Task: estimate the r²SCAN+rVV10 result for the (321) face of SrLa2Se4 [I-42d].
Answer: surface energy 0.80 J/m²